{"formula": "Gd-doped polar orthorhombic ZrO2 (Pca2₁) with Gd on 12.5% of cation sites and charge-compensating vacancies on 3.12% of O sites", "case": "(111) film at 0% biaxial strain, one quasi-random Zr28Gd4O62 cell, single domain, axis 1 the long one and 3 along the polarization as counted from fluorite", "xc": "r²SCAN", "remark": "not checked against measurements; a more distorted form of the stress-free polar phase is lower", "piezoelectric constant e31 [C/m²]": -0.56, "piezoelectric constant e32 [C/m²]": -1.08, "piezoelectric constant e15 [C/m²]": -0.01, "piezoelectric constant e24 [C/m²]": 0.82}
{"formula": "Pca2₁ ZrO2 with Sc on 9.38% and V on 9.38% of the cation sites", "case": "stress-free, one quasi-random Zr26Sc3V3O64 cell, single domain, axis 1 the long one and 3 along the polarization as counted from fluorite", "xc": "DFT-LDA", "remark": "not checked against measurements", "piezoelectric constant e31 [C/m²]": -3.17, "piezoelectric constant e32 [C/m²]": -2.53, "piezoelectric constant e15 [C/m²]": -0.30, "piezoelectric constant e24 [C/m²]": 0.66}
{"formula": "Ba-doped polar orthorhombic Hf0.5Zr0.5O2 (Pca2₁) with Ba on 3.12% of cation sites and charge-compensating vacancies on 1.56% of O sites", "case": "(111) film at +3% biaxial strain, one quasi-random Zr16Hf15BaO63 cell, single domain, axis 1 the long one and 3 along the polarization as counted from fluorite", "xc": "DFT-LDA", "remark": "not checked against measurements", "piezoelectric constant e31 [C/m²]": -2.15, "piezoelectric constant e32 [C/m²]": -1.94, "piezoelectric constant e15 [C/m²]": -0.41, "piezoelectric constant e24 [C/m²]": 0.70}
{"formula": "wurtzite AlN with 33.3% Sc on the cation sublattice", "case": "(0001) film at +3% biaxial strain, one quasi-random Al32Sc16N48 cell, single domain", "xc": "r²SCAN", "remark": "not checked against measurements", "piezoelectric constant e31 [C/m²]": -0.67, "piezoelectric constant e15 [C/m²]": -0.05, "piezoelectric constant e31,f of a clamped film [C/m²]": -3.82}
{"formula": "Al-doped polar orthorhombic ZrO2 (Pca2₁) with Al on 6.25% of cation sites and charge-compensating vacancies on 1.56% of O sites", "case": "stress-free, one quasi-random Zr30Al2O63 cell, single domain, axis 1 the long one and 3 along the polarization as counted from fluorite", "xc": "GGA-PBEsol", "remark": "not checked against measurements", "piezoelectric constant e31 [C/m²]": -1.24, "piezoelectric constant e32 [C/m²]": -2.11, "piezoelectric constant e15 [C/m²]": -0.23, "piezoelectric constant e24 [C/m²]": 1.10}
{"formula": "Ca-Si co-doped wurtzite GaN with 16.7% Ca and 16.7% Si on the cation sites", "case": "(0001) film at -2% biaxial strain, one quasi-random Ga32Ca8Si8N48 cell, single domain", "xc": "r²SCAN", "remark": "not checked against measurements", "piezoelectric constant e31 [C/m²]": -0.66, "piezoelectric constant e15 [C/m²]": -0.44, "piezoelectric constant e31,f of a clamped film [C/m²]": -0.72}
{"formula": "ZrO2 (Pca2₁) doped with Si at 6.25% of the cation sublattice", "case": "(001) film at -2% biaxial strain, one quasi-random Zr30Si2O64 cell, single domain, axis 1 the long one and 3 along the polarization as counted from fluorite", "xc": "r2SCAN+rVV10", "remark": "not checked against measurements", "piezoelectric constant e31 [C/m²]": -0.92, "piezoelectric constant e32 [C/m²]": -1.92, "piezoelectric constant e15 [C/m²]": -0.11, "piezoelectric constant e24 [C/m²]": 1.03}
{"formula": "Pca2₁ ZrO2 with Al on 6.25% and Ta on 6.25% of the cation sites", "case": "(001) film at -2% biaxial strain, one quasi-random Zr28Al2Ta2O64 cell, single domain, axis 1 the long one and 3 along the polarization as counted from fluorite", "xc": "r2SCAN+rVV10", "remark": "not checked against measurements", "piezoelectric constant e31 [C/m²]": -1.35, "piezoelectric constant e32 [C/m²]": -2.07, "piezoelectric constant e15 [C/m²]": -0.19, "piezoelectric constant e24 [C/m²]": 0.74}
{"formula": "Gd–Si co-doped polar o-phase ZrO2 (Pca2_1) with Gd on 12.5% and Si on 6.25% of cation sites, compensated by vacancies on 3.12% of O sites", "case": "stress-free, one quasi-random Zr26Gd4Si2O62 cell, single domain, axis 1 the long one and 3 along the polarization as counted from fluorite", "xc": "HSE", "remark": "not checked against measurements; the polar phase is strongly distorted", "piezoelectric constant e31 [C/m²]": -1.10, "piezoelectric constant e32 [C/m²]": -1.12, "piezoelectric constant e15 [C/m²]": 0.00, "piezoelectric constant e24 [C/m²]": 0.66}
{"formula": "Tb-doped polar orthorhombic Hf0.5Zr0.5O2 (Pca2₁) with Tb on 12.5% of cation sites and charge-compensating vacancies on 3.12% of O sites", "case": "stress-free, one quasi-random Hf14Zr14Tb4O62 cell, single domain, axis 1 the long one and 3 along the polarization as counted from fluorite", "xc": "HSE", "remark": "not checked against measurements", "piezoelectric constant e31 [C/m²]": -0.33, "piezoelectric constant e32 [C/m²]": -1.03, "piezoelectric constant e15 [C/m²]": 0.14, "piezoelectric constant e24 [C/m²]": 0.64}
{"formula": "Ca-Nb co-doped wurtzite GaN with 33.3% Ca and 16.7% Nb on the cation sites", "case": "stress-free, one quasi-random Ga24Ca16Nb8N48 cell, single domain", "xc": "r²SCAN", "remark": "not checked against measurements", "piezoelectric constant e31 [C/m²]": -0.35, "piezoelectric constant e15 [C/m²]": -0.18, "piezoelectric constant e31,f of a clamped film [C/m²]": -0.70}
{"formula": "wurtzite ZnS with 16.7% Ca on the cation sublattice", "case": "stress-free, one quasi-random Zn40Ca8S48 cell, single domain", "xc": "DFT-LDA", "remark": "not checked against measurements", "piezoelectric constant e31 [C/m²]": -0.32, "piezoelectric constant e15 [C/m²]": -0.18, "piezoelectric constant e31,f of a clamped film [C/m²]": -0.85}
{"formula": "Gd-doped polar orthorhombic HfO2 (Pca2₁) with Gd on 6.25% of cation sites and charge-compensating vacancies on 1.56% of O sites", "case": "(001) film at -3% biaxial strain, one quasi-random Hf30Gd2O63 cell, single domain, axis 1 the long one and 3 along the polarization as counted from fluorite", "xc": "r2SCAN+rVV10", "remark": "not checked against measurements", "piezoelectric constant e31 [C/m²]": -0.58, "piezoelectric constant e32 [C/m²]": -1.71, "piezoelectric constant e15 [C/m²]": 0.07, "piezoelectric constant e24 [C/m²]": 0.81}
{"formula": "Ba-doped polar orthorhombic HfO2 (Pca2₁) with Ba on 3.12% of cation sites and charge-compensating vacancies on 1.56% of O sites", "case": "(001) film at -3% biaxial strain, one quasi-random Hf31BaO63 cell, single domain, axis 1 the long one and 3 along the polarization as counted from fluorite", "xc": "r²SCAN", "remark": "not checked against measurements", "piezoelectric constant e31 [C/m²]": -0.78, "piezoelectric constant e32 [C/m²]": -1.68, "piezoelectric constant e15 [C/m²]": -0.02, "piezoelectric constant e24 [C/m²]": 0.74}
{"formula": "Er-doped polar orthorhombic ZrO2 (Pca2₁) with Er on 6.25% of cation sites and charge-compensating vacancies on 1.56% of O sites", "case": "(001) film at -2% biaxial strain, one quasi-random Zr30Er2O63 cell, single domain, axis 1 the long one and 3 along the polarization as counted from fluorite", "xc": "GGA-PBEsol", "remark": "not checked against measurements", "piezoelectric constant e31 [C/m²]": -0.32, "piezoelectric constant e32 [C/m²]": -1.82, "piezoelectric constant e15 [C/m²]": 0.03, "piezoelectric constant e24 [C/m²]": 0.89}
{"formula": "La-doped polar orthorhombic HfO2 (Pca2₁) with La on 6.25% of cation sites and charge-compensating vacancies on 1.56% of O sites", "case": "(001) film at -3% biaxial strain, one quasi-random Hf30La2O63 cell, single domain, axis 1 the long one and 3 along the polarization as counted from fluorite", "xc": "DFT-LDA", "remark": "not checked against measurements", "piezoelectric constant e31 [C/m²]": -0.62, "piezoelectric constant e32 [C/m²]": -1.54, "piezoelectric constant e15 [C/m²]": 0.10, "piezoelectric constant e24 [C/m²]": 0.78}
{"formula": "Sc-doped polar orthorhombic ZrO2 (Pca2₁) with Sc on 18.8% of cation sites and charge-compensating vacancies on 4.69% of O sites", "case": "stress-free, one quasi-random Zr26Sc6O61 cell, single domain, axis 1 the long one and 3 along the polarization as counted from fluorite", "xc": "r²SCAN", "remark": "not checked against measurements; a more distorted form of the stress-free polar phase is lower", "piezoelectric constant e31 [C/m²]": 0.69, "piezoelectric constant e32 [C/m²]": -1.11, "piezoelectric constant e15 [C/m²]": 0.16, "piezoelectric constant e24 [C/m²]": 1.13}
{"formula": "wurtzite Al0.67Sc0.33N with 8.33% B on the cation sublattice", "case": "(0001) film at +3% biaxial strain, one quasi-random Al28Sc16B4N48 cell, single domain", "xc": "r2SCAN+rVV10", "remark": "not checked against measurements", "piezoelectric constant e31 [C/m²]": -0.65, "piezoelectric constant e15 [C/m²]": -0.08, "piezoelectric constant e31,f of a clamped film [C/m²]": -3.59}
{"formula": "Sc-doped polar orthorhombic ZrO2 (Pca2₁) with Sc on 6.25% of cation sites and charge-compensating vacancies on 1.56% of O sites", "case": "(001) film at -3% biaxial strain, one quasi-random Zr30Sc2O63 cell, single domain, axis 1 the long one and 3 along the polarization as counted from fluorite", "xc": "r2SCAN+rVV10", "remark": "not checked against measurements", "piezoelectric constant e31 [C/m²]": -0.23, "piezoelectric constant e32 [C/m²]": -2.10, "piezoelectric constant e15 [C/m²]": 0.07, "piezoelectric constant e24 [C/m²]": 0.93}
{"formula": "Hf0.5Zr0.5O2 (Pca2₁) doped with C at 12.5% of the cation sublattice", "case": "stress-free, one quasi-random Hf14Zr14C4O64 cell, single domain, axis 1 the long one and 3 along the polarization as counted from fluorite", "xc": "r²SCAN", "remark": "not checked against measurements", "piezoelectric constant e31 [C/m²]": -0.57, "piezoelectric constant e32 [C/m²]": -1.19, "piezoelectric constant e15 [C/m²]": -0.17, "piezoelectric constant e24 [C/m²]": 0.42}
{"formula": "Mg-doped polar orthorhombic ZrO2 (Pca2₁) with Mg on 3.12% of cation sites and charge-compensating vacancies on 1.56% of O sites", "case": "(001) film at -2% biaxial strain, one quasi-random Zr31MgO63 cell, single domain, axis 1 the long one and 3 along the polarization as counted from fluorite", "xc": "r2SCAN+rVV10", "remark": "not checked against measurements", "piezoelectric constant e31 [C/m²]": -0.56, "piezoelectric constant e32 [C/m²]": -1.95, "piezoelectric constant e15 [C/m²]": -0.03, "piezoelectric constant e24 [C/m²]": 0.86}
{"formula": "Gd-doped polar orthorhombic Hf0.5Zr0.5O2 (Pca2₁) with Gd on 12.5% of cation sites and charge-compensating vacancies on 3.12% of O sites", "case": "(111) film at +2% biaxial strain, one quasi-random Hf14Zr14Gd4O62 cell, single domain, axis 1 the long one and 3 along the polarization as counted from fluorite", "xc": "GGA-PBEsol", "remark": "not checked against measurements; the polar phase is strongly distorted", "piezoelectric constant e31 [C/m²]": -0.21, "piezoelectric constant e32 [C/m²]": -1.68, "piezoelectric constant e15 [C/m²]": 0.00, "piezoelectric constant e24 [C/m²]": 1.06}
{"formula": "polar orthorhombic (Pca21) HfO2 with Ca on 3.12% of the cation sites and compensating vacancies on 1.56% of the O sites", "case": "(001) film at -3% biaxial strain, one quasi-random Hf31CaO63 cell, single domain, axis 1 the long one and 3 along the polarization as counted from fluorite", "xc": "r²SCAN", "remark": "not checked against measurements", "piezoelectric constant e31 [C/m²]": -0.55, "piezoelectric constant e32 [C/m²]": -1.56, "piezoelectric constant e15 [C/m²]": 0.04, "piezoelectric constant e24 [C/m²]": 0.77}
{"formula": "wurtzite Zn0.67Mg0.33O with Sc on 4.17% of the cation sites and compensating vacancies on 2.08% of the cation sites", "case": "stress-free, one quasi-random Zn29Mg16Sc2O48 cell, single domain", "xc": "HSE", "remark": "not checked against measurements", "piezoelectric constant e31 [C/m²]": -0.39, "piezoelectric constant e15 [C/m²]": -0.37, "piezoelectric constant e31,f of a clamped film [C/m²]": -2.19}
{"formula": "Hf0.5Zr0.5O2 (Pca2₁) doped with Si at 9.38% of the cation sublattice", "case": "stress-free, one quasi-random Zr15Hf14Si3O64 cell, single domain, axis 1 the long one and 3 along the polarization as counted from fluorite", "xc": "r2SCAN+rVV10", "remark": "not checked against measurements", "piezoelectric constant e31 [C/m²]": -2.35, "piezoelectric constant e32 [C/m²]": -2.61, "piezoelectric constant e15 [C/m²]": -0.39, "piezoelectric constant e24 [C/m²]": 1.11}
{"formula": "Ga-doped polar orthorhombic ZrO2 (Pca2₁) with Ga on 6.25% of cation sites and charge-compensating vacancies on 1.56% of O sites", "case": "(001) film at -2% biaxial strain, one quasi-random Zr30Ga2O63 cell, single domain, axis 1 the long one and 3 along the polarization as counted from fluorite", "xc": "r2SCAN+rVV10", "remark": "not checked against measurements", "piezoelectric constant e31 [C/m²]": -0.13, "piezoelectric constant e32 [C/m²]": -2.01, "piezoelectric constant e15 [C/m²]": 0.06, "piezoelectric constant e24 [C/m²]": 1.06}
{"formula": "Pca2₁ ZrO2 with La on 12.5% and Ta on 12.5% of the cation sites", "case": "stress-free, one quasi-random Zr24La4Ta4O64 cell, single domain, axis 1 the long one and 3 along the polarization as counted from fluorite", "xc": "r²SCAN", "remark": "not checked against measurements; the polar phase is strongly distorted", "piezoelectric constant e31 [C/m²]": -2.13, "piezoelectric constant e32 [C/m²]": -1.23, "piezoelectric constant e15 [C/m²]": -0.63, "piezoelectric constant e24 [C/m²]": 0.54}
{"formula": "La-doped polar orthorhombic Hf0.75Zr0.25O2 (Pca2₁) with La on 12.5% of cation sites and charge-compensating vacancies on 3.12% of O sites", "case": "stress-free, one quasi-random Hf21Zr7La4O62 cell, single domain, axis 1 the long one and 3 along the polarization as counted from fluorite", "xc": "DFT-LDA", "remark": "not checked against measurements", "piezoelectric constant e31 [C/m²]": -0.68, "piezoelectric constant e32 [C/m²]": -1.53, "piezoelectric constant e15 [C/m²]": 0.19, "piezoelectric constant e24 [C/m²]": 0.54}
{"formula": "wurtzite AlN with 41.7% Sc on the cation sublattice", "case": "(0001) film at +1% biaxial strain, one quasi-random Al28Sc20N48 cell, single domain", "xc": "DFT-LDA", "remark": "not checked against measurements", "piezoelectric constant e31 [C/m²]": -0.99, "piezoelectric constant e15 [C/m²]": -0.14, "piezoelectric constant e31,f of a clamped film [C/m²]": -6.38}
{"formula": "La–Ti co-doped polar o-phase HfO2 (Pca2_1) with La on 12.5% and Ti on 6.25% of cation sites, compensated by vacancies on 3.12% of O sites", "case": "stress-free, one quasi-random Hf26La4Ti2O62 cell, single domain, axis 1 the long one and 3 along the polarization as counted from fluorite", "xc": "r2SCAN+rVV10", "remark": "not checked against measurements; the polar phase is strongly distorted", "piezoelectric constant e31 [C/m²]": -0.78, "piezoelectric constant e32 [C/m²]": -0.55, "piezoelectric constant e15 [C/m²]": -0.23, "piezoelectric constant e24 [C/m²]": 0.42}
{"formula": "Ca-doped polar orthorhombic Hf0.5Zr0.5O2 (Pca2₁) with Ca on 3.12% of cation sites and charge-compensating vacancies on 1.56% of O sites", "case": "(001) film at -3% biaxial strain, one quasi-random Zr16Hf15CaO63 cell, single domain, axis 1 the long one and 3 along the polarization as counted from fluorite", "xc": "r2SCAN+rVV10", "remark": "not checked against measurements", "piezoelectric constant e31 [C/m²]": -0.21, "piezoelectric constant e32 [C/m²]": -1.96, "piezoelectric constant e15 [C/m²]": 0.09, "piezoelectric constant e24 [C/m²]": 0.84}
{"formula": "Ba-doped polar orthorhombic ZrO2 (Pca2₁) with Ba on 3.12% of cation sites and charge-compensating vacancies on 1.56% of O sites", "case": "(001) film at -2% biaxial strain, one quasi-random Zr31BaO63 cell, single domain, axis 1 the long one and 3 along the polarization as counted from fluorite", "xc": "r²SCAN", "remark": "not checked against measurements", "piezoelectric constant e31 [C/m²]": -0.99, "piezoelectric constant e32 [C/m²]": -2.04, "piezoelectric constant e15 [C/m²]": -0.10, "piezoelectric constant e24 [C/m²]": 0.75}